DFT results

Q: What does HSE give for hexagonal TiNb2 in #194 (remark: doubtful: the cell and its end members may not have kept one structure)?
A: The mixing enthalpy (reference states: Ti and Nb, both in space group P6/mmm) is 12.55 meV per atom.